Relaxed structures from a DFT study of W on Ga's site near the interface of amorphous Al2O3 on amorphous InGaZnO4

They can include metastable forms and reference structures, such as a clean host or a free molecule. Learned potentials proposed many of the starting structures, and made any amorphous part.

A periodic cell (Al104Ga39In40O316WZn40, charge +1), relaxed in HSE06:
540
Lattice="11 11 0 -11 11 0 0 0 25.6374" pbc="T T T"
O -3.414 9.44 0.224
O 7.652 9.498 0.165
O 0.312 9.957 0.226
Ga -2.645 3.771 0.284
In 2.613 14.936 0.344
O 0.289 20.95 0.258
O -1.878 16.238 0.442
In 2.752 4.067 0.54
W -3.085 14.95 0.47
O -5.287 7.15 0.626
Zn -4.114 11.191 0.637
Zn 6.842 11.205 0.561
Zn 3.561 11.594 0.642
O 5.818 7.369 0.717
Zn -7.436 11.587 0.653
In -7.392 7.517 1.042
In -1.56 9.103 1.032
O -1.958 5.346 1.058
In 0.01 6.147 1.146
In 3.656 7.598 1.07
O 1.445 7.714 1.096
O -4.977 14.05 1.055
Ga 5.675 16.268 1.062
O 1.445 18.79 1.137
In -1.573 20.134 1.109
O 5.82 14.213 1.159
In 0.053 17.22 1.198
O 3.812 16.379 1.253
O 4.066 5.476 1.352
Ga -5.039 16.618 1.369
O 3.34 9.832 1.518
Zn -0.129 13.978 1.518
O -1.881 2.702 1.597
Zn 0.043 2.913 1.617
O -7.605 9.841 1.553
O 0.138 12.081 1.643
O -7.829 13.272 1.635
O 2.951 13.263 1.594
O 0.46 0.972 1.756
Zn 1.483 9.628 1.814
Zn -9.478 9.732 1.827
O -2.241 14.03 1.794
O 5.648 11.326 2.126
O 0.996 4.496 2.2
O -5.172 11.278 2.337
O 0.535 15.531 2.34
O -1.3 7.56 2.503
O -2.203 10.572 2.489
Ga 5.855 13.077 2.549
Ga -5.156 13.099 2.571
O -1.329 18.441 2.574
O 8.895 10.482 2.656
O -4.608 5.544 2.841
Zn -2.529 5.798 2.902
O -6.669 7.707 3.04
O 4.343 7.831 3.115
Ga -0.641 11.306 3.093
Ga 10.455 11.324 3.136
O -4.574 16.836 3.207
In -6.682 9.878 3.438
In 4.385 9.989 3.36
Ga -8.087 13.062 3.433
Ga 2.871 13.053 3.402
Zn -2.138 2.834 3.505
O 0.433 9.768 3.473
Zn -2.57 17.122 3.458
O 0.481 20.722 3.51
O 1.096 6.745 3.713
O 1.159 17.737 3.663
O 7.185 12.948 3.808
O -3.824 13.035 3.847
Zn -2.158 13.898 3.799
Ga -0.231 8 3.947
O 4.638 13.636 3.863
O -6.333 13.743 3.869
Ga 1.367 4.895 4.001
O 2.921 11.35 4.034
Zn 5.021 15.646 3.973
Ga 1.326 15.884 3.983
Ga -0.145 18.979 3.967
In -3.607 10.888 4.148
O -8.037 11.37 4.092
O -1.721 4.543 4.235
In -4.954 7.311 4.246
Zn -5.961 15.77 4.175
Zn 2.91 7.182 4.263
Zn 2.961 18.106 4.275
O 1.711 3.019 4.391
O -4.946 9.363 4.412
O 6.132 9.57 4.409
In 7.651 10.963 4.439
O 1.673 14.015 4.359
O -1.745 15.625 4.419
O -0.897 1.502 4.471
In 6.001 7.534 4.528
O -0.871 12.484 4.495
O 3.229 16.164 4.535
O 3.217 5.239 4.622
O -3.075 6.915 4.973
Zn -9.305 10.195 5.028
Zn 1.671 10.201 5.017
O -7.958 8.83 5.126
O 3 8.849 5.201
O -3.099 18 5.248
O -2.21 10.095 5.508
Ga -5.288 13.388 5.527
Ga 5.719 13.377 5.53
O 6.188 15.175 5.511
Zn 0.104 2.828 5.643
O -0.357 8.126 5.74
Zn 0.169 13.946 5.704
O -4.786 15.178 5.654
O -0.317 19.046 5.749
O 0.811 4.879 5.886
In -2.757 5.021 5.928
O 8.924 10.164 5.87
O -4.434 11.849 5.944
O 0.872 15.897 5.875
O -5.9 6.804 6.093
O 6.697 11.962 6.111
O 5.035 6.868 6.244
In -2.746 16.025 6.161
In 2.812 15.018 6.332
In 2.751 4.002 6.371
In -2.342 8.241 6.55
In -1.212 11.553 6.529
O -6.872 13.296 6.572
O 4.128 13.296 6.564
Zn 0.279 6.54 6.707
O 0.845 10.746 6.719
O -10.014 10.69 6.774
Zn 0.325 17.498 6.763
In -2.203 19.26 6.8
In -7.039 8.28 6.927
In 3.811 8.316 7.027
O -1.295 13.63 7.031
O -1.261 2.544 7.137
In 9.952 11.448 7.106
Zn -8.233 11.904 7.116
Zn 2.74 11.922 7.148
O 1.47 2.5 7.18
O 1.497 13.543 7.199
O -1.619 6.329 7.349
O -6.804 10.365 7.327
Zn -5.358 5.379 7.387
O 4.187 10.407 7.372
Zn -5.395 16.404 7.485
O -1.523 17.255 7.49
O 1.848 18.602 7.593
O 1.706 7.694 7.657
In -4.626 10.817 7.688
O -3.556 4.448 7.766
O -3.945 8.807 7.787
In 6.41 10.842 7.817
O 7.062 8.826 7.897
Ga 0.81 9.32 7.926
Ga 0.939 20.198 7.885
O 3.954 4.465 7.999
O -3.586 15.457 7.955
O 3.983 15.49 7.978
O -2.563 11.426 8.167
O 8.402 11.408 8.538
O -0.785 19.924 8.487
In -2.912 13.55 8.562
In 8.047 13.588 8.55
Ga -6.593 13.707 8.555
Ga 4.372 13.73 8.552
O -0.87 9.079 8.671
O -4.925 12.879 8.663
O 6.042 12.929 8.677
In 0.236 3.065 8.792
In 0.262 14.03 8.831
Zn -2.47 5.57 8.988
O -6.761 8.295 9.035
O 4.178 8.346 9.114
O -7.66 12.146 9.106
O 3.3 12.203 9.131
Zn -2.377 16.488 9.146
Ga -7.095 10.183 9.22
O -0.085 1.013 9.322
O -5.06 6.086 9.291
O 5.864 6.131 9.344
Ga 3.876 10.243 9.257
O -8.996 9.719 9.36
O 1.961 9.787 9.362
O -0.048 12.089 9.509
O -1.548 3.873 9.633
Zn 2.233 7.619 9.637
In -4.68 8.131 9.636
Zn 2.285 18.539 9.577
In 6.287 8.147 9.706
O -1.53 14.758 9.681
O -5.283 10.366 9.813
O 5.645 10.447 9.917
O 1.634 3.902 10.033
In -1.636 10.927 10.008
Zn -9.368 11.511 10.017
O 1.674 14.918 10.028
Zn 1.639 11.526 10.15
Ga -1.001 18.956 10.094
O -2.683 7.101 10.227
Ga -1.009 7.931 10.176
O -2.655 18.08 10.254
Ga 4.677 5.281 10.428
O 0.476 6.939 10.435
O -6.508 14.426 10.377
O 4.51 14.433 10.386
Ga 4.72 16.289 10.397
O 0.486 17.945 10.396
In 9.364 11.26 10.52
Zn -4.874 12.233 10.566
Zn 6.017 12.405 10.597
O -2.92 12.496 10.61
O 7.947 12.797 10.71
O 3.181 6.406 10.814
O 3.233 17.412 10.784
Ga 2.842 3.005 11.179
Ga 2.855 14.032 11.211
O -1.247 9.391 11.34
O -1.246 20.384 11.29
In 1.22 5.351 11.645
O -8.896 12.396 11.625
In 1.18 16.336 11.615
In -1.84 3.123 11.703
O 2.163 12.424 11.719
O -7.592 9.359 11.848
In -1.808 13.824 11.775
O 3.384 9.349 11.867
Zn -3.5 6.389 11.997
Ga -6.762 7.514 11.999
Ga 4.21 7.512 12.014
O -5.083 8.465 11.987
O 5.894 8.465 11.971
Zn -3.454 17.276 11.995
O -5.562 5.929 12.053
O 5.418 5.924 12.077
O -5.764 12.215 12.246
O -0.044 3.728 12.306
O 5.205 12.238 12.302
O -0.053 14.686 12.27
Zn -5.987 10.321 12.423
Zn 5.019 10.335 12.351
O -2.894 15.515 12.397
O -0.904 1.045 12.478
O 2.828 4.203 12.543
O -2.905 4.668 12.48
O 2.833 15.269 12.535
O -0.864 12.075 12.807
Ga 0.896 1.234 12.978
Ga -1.194 8.971 13.147
Ga 0.956 12.267 13.084
Ga -1.2 19.902 13.082
O -2.706 18.76 13.224
O -2.69 7.796 13.254
Ga -8.715 9.109 13.315
Ga 2.295 9.12 13.361
O 0.542 19.266 13.413
Zn 4.34 4.863 13.457
O 3.247 7.352 13.542
O 0.547 8.294 13.456
Zn 4.351 15.888 13.461
O 3.257 18.362 13.518
O 0.584 16.612 13.65
O 0.624 5.628 13.68
Ga -5.058 13.025 13.698
Ga 5.954 13.034 13.73
Ga 6.681 8.44 13.78
Ga -4.304 8.457 13.811
O -3.207 13.176 13.77
O 7.816 13.21 13.795
O -9.513 10.739 13.878
O 1.559 10.759 13.94
O -5.123 14.826 14.04
O 5.881 14.835 14.042
Al 0.062 4.019 14.107
Al -3.264 4.099 14.105
O -4.754 10.204 14.091
O 6.261 10.192 14.074
Al 0.064 14.993 14.055
Al -3.244 15.05 14.063
O 0.847 2.428 14.327
O 1.021 13.54 14.352
O 9.504 9.985 14.532
O -1.5 9.953 14.645
Al 0.657 7.002 14.686
Al 0.644 17.98 14.651
In -1.689 12.075 14.813
In 9.291 12.091 14.788
O -1.553 14.805 14.841
O -1.576 3.853 14.863
O -3.528 16.571 15.037
O -3.55 5.604 15.081
O -7.92 9.241 15.098
O 3.123 9.228 15.135
O -5.264 7.622 15.243
O 5.739 7.594 15.223
Al -7.369 7.518 15.33
Al 3.646 7.501 15.346
O 4.125 5.684 15.355
O -5.685 12.452 15.378
O 5.342 12.455 15.411
O 4.126 16.71 15.352
O -0.788 7.248 15.648
Al -9.101 10.431 15.632
O -0.818 18.255 15.574
Al 1.968 10.445 15.681
Al -4.816 10.942 15.694
Al 6.19 10.923 15.681
O 1.966 17.779 15.747
O 3.055 3.38 15.796
O 1.981 6.772 15.786
Al -5.168 16.672 15.818
Al -5.184 5.714 15.862
O 3.083 14.414 15.851
O 0.674 4.248 16.036
Al -1.194 19.993 15.995
Al 1.376 2.503 16.064
Al 2.452 5.034 16.078
Al -2.356 6.505 16.073
Al -1.16 8.985 16.11
Al 1.417 13.533 16.1
O 0.672 15.275 16.117
Al 2.453 16.058 16.092
Al -2.367 17.497 16.055
O -3.177 11.326 16.232
O 7.836 11.304 16.222
O 8.18 8.267 16.334
O -8.799 11.984 16.295
O 2.262 12.012 16.328
O -2.814 8.254 16.375
O 0.485 9.675 16.386
Al -6.416 13.759 16.404
Al 4.603 13.771 16.434
O 0.424 20.666 16.375
O -0.513 1.874 16.459
O -0.456 12.884 16.469
Al -1.212 3.571 16.674
Al -1.158 14.587 16.668
O 5.531 9.74 16.793
O -5.476 9.757 16.805
O -5.257 15.095 16.788
O 5.741 15.118 16.797
Al -4.49 8.226 16.943
Al 6.509 8.21 16.923
O -2.074 5.149 17.208
O -2.907 13.816 17.222
O 8.059 13.811 17.242
O -2.05 16.154 17.191
O -7.05 7.673 17.272
O 3.97 7.653 17.298
O -4.313 17.381 17.346
O -4.353 6.398 17.391
Al -3.721 4.333 17.631
Al -3.698 15.325 17.599
O -8.305 10.153 17.683
O 2.734 10.169 17.705
O 2.516 5.188 17.849
Al -6.834 9.317 17.828
Al 4.189 9.303 17.841
Al -3.099 12.169 17.78
Al 7.895 12.15 17.775
O -6.748 12.91 17.901
O 4.304 12.946 17.947
O 2.524 16.228 17.855
O 1.514 2.574 18.043
Al 0.993 9.596 18.094
Al -8.405 12.033 18.13
O 1.541 13.588 18.073
Al 0.957 20.57 18.089
Al 2.646 12.066 18.155
Al 2.711 6.865 18.306
Al 2.739 17.887 18.33
O -0.685 3.517 18.492
O -0.817 9.105 18.539
O -0.681 14.521 18.517
Al 1.147 4.298 18.64
O 1.368 7.952 18.551
O -4.52 11.548 18.634
O 6.486 11.519 18.642
Al 1.165 15.319 18.632
O 1.373 18.942 18.577
O -0.802 20.083 18.615
Al -0.127 1.792 18.651
O -4.25 8.501 18.713
O 6.742 8.485 18.699
Al -0.104 12.804 18.656
O -10.154 11.204 18.827
O 0.872 11.219 18.842
O -1.67 11.831 18.755
O 9.314 11.819 18.762
O 0.123 5.749 18.878
O 0.123 16.747 18.924
Al -3.79 17.781 19.135
Al -1.538 5.056 19.211
Al -3.782 6.795 19.152
Al -1.526 16.05 19.236
O -3.51 4.739 19.337
O -2.046 6.841 19.327
Al -0.299 7.442 19.264
O -3.526 15.711 19.317
Al -0.3 18.435 19.317
Al -5.93 12.482 19.431
O -2.06 17.818 19.357
Al 5.131 12.501 19.476
O -6.458 9.332 19.6
O 4.556 9.338 19.622
Al -1.518 10.315 19.643
Al 9.486 10.311 19.664
Al -4.623 9.96 19.772
Al 6.385 9.953 19.783
O 3.431 6.741 19.926
O -7.696 11.852 19.868
O 3.349 11.881 19.884
O 3.514 17.741 19.912
O 1.87 4.243 20.339
O 5.912 6.365 20.279
O 1.932 15.253 20.308
O 0.442 1.92 20.442
O -5.017 6.382 20.357
O -5.091 13.777 20.407
O 6.036 13.783 20.437
O -3.01 10.19 20.488
O 7.994 10.159 20.496
O 0.466 12.937 20.47
Al -6.129 7.762 20.71
Al 4.839 7.756 20.698
Al -10.033 11.203 20.717
Al 0.979 11.208 20.722
Al -4.904 15.594 20.691
O -8.968 9.741 20.841
O 2.067 9.752 20.833
O -5.478 11.31 20.834
Al 6.194 15.615 20.78
O -1.206 4.719 20.939
Al -7.27 10.42 20.931
Al 3.753 10.463 20.932
O 5.574 11.336 20.881
Al 2.936 5.482 21.044
O 0.12 7.479 20.99
O -1.215 15.715 21
Al 3.004 16.479 21.021
O 0.104 18.454 21.043
O -0.553 10.374 21.07
O -0.572 21.394 21.103
O 6.222 8.742 21.43
O -4.778 8.769 21.415
Al 1.287 3.003 21.471
Al 1.372 14.023 21.46
O 4.366 4.591 21.635
O 4.421 15.555 21.591
Al 0.067 5.793 21.804
Al 1.674 8.17 21.756
Al -4.484 12.562 21.754
Al 6.658 12.65 21.79
Al 1.663 19.175 21.775
Al 0.153 16.759 21.864
O 3.63 8.227 21.984
O -7.344 8.3 21.976
Al -3.398 9.598 22.107
Al 7.613 9.585 22.118
O -2.818 13.169 22.087
Al -2.273 14.919 22.142
O -3.812 15.833 22.132
O 1.928 17.341 22.112
O 1.829 6.284 22.153
O 8.313 13.344 22.244
O -3.778 4.843 22.299
Al -2.088 4.197 22.394
O 2.764 13.408 22.432
O 1.012 11.446 22.53
O -9.998 11.472 22.528
O -8.318 13.454 22.478
O 0.445 3.98 22.641
O 0.679 15.079 22.636
O -7.153 10.916 22.739
O 3.85 10.896 22.748
Al 4.195 14.337 22.848
Al -0.386 10.225 22.852
Al -6.869 14.356 22.882
Al -0.393 21.249 22.879
O -1.931 9.058 22.964
O -4.067 11.04 22.97
O 7.028 11.096 22.964
O -1.929 20.042 22.997
O -1.183 5.944 23.093
O -5.439 13.327 23.056
O 5.661 13.383 23.086
O 0.787 8.853 23.263
Al -8.53 11.857 23.292
Al 2.475 11.86 23.291
O -0.835 16.982 23.33
O 0.761 19.867 23.297
Al -4.384 16.744 23.547
O -5.951 6.422 23.569
O 5.104 6.497 23.631
Al -6.85 7.878 23.599
Al 4.193 7.949 23.607
Al -4.4 5.743 23.699
Al -5.674 10.761 23.699
Al 5.373 10.855 23.654
Al -1.697 7.462 23.761
Al -2.245 12.759 23.783
O -1.684 14.501 23.794
Al -1.608 18.456 23.813
Al 8.735 12.732 23.867
O -1.022 11.504 24.124
O -1.655 3.554 24.202
O -3.395 7.145 24.185
O -5.64 9.079 24.244
O 5.443 9.148 24.184
O 10.006 11.522 24.18
Al -0.055 15.198 24.222
O -3.339 18.083 24.155
Al 0.154 3.925 24.341
O 4.112 14.486 24.61
O -6.928 14.438 24.656
O -4.281 15.352 24.677
O 2.84 19.033 24.741
O 2.89 8.091 24.755
Al -5.293 13.565 24.898
Al 1.085 8.423 24.998
O -8.842 11.549 24.957
O 2.103 11.72 24.965
Al 5.758 13.656 24.982
Al 1.074 19.447 25.03
O -4.278 4.591 25.094
Al 6.649 8.23 25.107
O 5.178 11.834 25.128
O 1.096 5.106 25.241
O -0.694 7.686 25.218
Al -4.428 8.188 25.183
O -5.778 11.764 25.175
O -3.408 12.963 25.15
O 7.521 12.951 25.161
O 0.545 2.553 25.341
O 0.306 13.692 25.265
O 1.039 16.146 25.3
O -0.725 18.728 25.342
Al 0.364 11.839 25.432
Al 0.45 0.757 25.496
